Formula  Space group  Method  Remark  Second-order elastic constant C44 [GPa]  Poisson's ratio (Voigt–Reuss–Hill average)  Polycrystalline longitudinal elastic wave velocity v_l [km/s]  Polycrystalline transverse sound velocity [km/s]  Debye temperature from elastic constants [K]
Ti₂NbRh₃  P4/mmm  PET-MAD-S 1.6 (machine-learned potential)  -  69.59  0.373  5.131  2.305  313.3
BaIrRh2In4  R-3m  PET-OMat-S (machine-learned potential)  -  32.91  0.269  3.525  1.983  230.6
Cs₂VOF₅  I4mm  PET-OMAD-S (machine-learned potential)  -  6.28  0.334  2.481  1.239  153.3
SrPdSb  P6₃/mmc  PET-OMat-S (machine-learned potential)  -  19.68  0.352  3.520  1.681  185.7
LaRhGe  I4₁md  PET-OMAD-S (machine-learned potential)  doubtful: it relaxed to a cell whose proportions differ from the given one's by over 8%  6.94  0.448  3.675  1.131  137.4
Ta4WMo  P4/mmm  EAM (force field)  -  99.44  0.327  4.490  2.276  294.6
Ti₄MoNi  P4/mmm  EAM (force field)  -  85.86  0.336  5.751  2.856  378.0
Sc₅PdNi₄  P4/mmm  SevenNet-0 (machine-learned potential)  -  22.20  0.416  4.790  1.817  241.9